r2SCAN gives a Ga dangling bond (backed by three N) near the interface of Al2SiO5 on GaN(0001) (0.9 Å into the GaN from interface 1, the Ga face, (0001), of GaN against Al2SiO5, total charge 0, reaction: Ga• + H2 → Ga-H + H) (remark: one path at one site in one model; the end was held apart, and is no minimum; the released atom ends up bonded, not free; not checked against measurements) an ETS − EFS of 0.19 eV and a reaction energy of 0.43 eV.